Calculated properties

formula  case  functional  remark  result
reaction chd* → cyclo[CH2CHCHCHCHCH]* + H* on Ru(0001) precovered with 9.8 O per nm²  1.02 nm² cell, chd: 1,3-cyclohexadiene  rev-vdW-DF2  not checked against measurements; the layer rearranges into a higher form than its reference, and a lower one may exist; an adsorbed state may be short-lived  surface reaction energy ΔE, each adsorbate in its own cell -0.27 eV
clean Mo(110)  reaction Ru(tmm)(CO)3 → C7H5O3Ru* + H* (by C-H scission; Ru(tmm)(CO)3 = tricarbonyl(trimethylenemethane)ruthenium) at a full inhibitor layer of acetic acid (bound by AcOH → C2H3O* + O* + ½ H2; 3.9 per nm²), 1.54 nm² periodic slab model  optB88-vdW//r²SCAN+rVV10  not checked against measurements; the inhibitors move aside, over an unknown barrier  ΔE_rxn (separated reactants → adsorbed products) -0.04 eV
amorphous SiO2 with 4.1 OH/nm²  reaction APTES → C9H22NO3Si* + H* (by N-H scission, opening one of the surface's Si-O bonds; APTES = (3-aminopropyl)triethoxysilane), 1.45 nm² periodic slab model  optB88-vdW//r²SCAN+rVV10  not checked against measurements; one patch of a glass that a learned potential made; the slab has a lower form  ΔE_rxn (separated reactants → adsorbed products) -1.49 eV